Simulation summary

Formula; Symmetry; Case; Theory; Remark; Result
monoclinic In2GaN3; Cm; Pb_{Ga} defect (site 2 of 2), 16.7% Pb; DFT-PBEsol; -; "a 12.72 Å; unit cell dimension b 3.446 Å; cell parameter along the c axis 8.179 Å; average nearest-neighbor distance at the 4-coordinate dopant site 2.233 Å; lattice volume change on a per-atom basis 2.952 %"
FeB-type titanium monosilicide; Pnma; Ge_{Si} defect, 1 in 16; DFT-PBE; -; average DOS within approximately ±0.4 eV of the Fermi level 0.425 states/eV per atom
LaTe3; Cmcm; -; PBE+D3; -; average DOS within approximately ±0.2 eV of the Fermi level 0.265 states/eV per atom
(0001) hexagonal WPb2 surface; P6_222; 5.1 Å film; DFT-PBE; -; average DOS within approximately ±0.2 eV of the Fermi level 1.047 states/eV per atom
trigonal TiSnS2Se2; P3m1; neutral V_{Se} defect (next to 3 Ti), 24-atom cell; vdW-DF; doubtful; "net spin magnetic moment per cell 2 Bohr magnetons; maximum spin magnetic moment on a single atom 0.601 Bohr magnetons"
(100) tetragonal AlNO4 surface; I-4; 4.6 Å film; r2SCAN+rVV10; -; electron affinity 4.61 eV
monoclinic InGa3As3Sb; Cm; -; MACE-MPA-0 (machine-learned potential); -; ΔHf -0.26 eV atom⁻¹
(100) orthorhombic perovskite yttrium orthoscandate surface; -; 5.7 Å film; DFT-PBE; -; electron affinity 2.54 eV